Computed values

CuAuSn (space group F-43m)
functional: HSE06
remark: without LO-TO splitting
highest-frequency Γ mode without LO–TO splitting: 153 cm⁻¹

IrPtNiSi3 (space group R3m)
functional: RPA@r²SCAN
formation energy from the elements: -0.31 eV/atom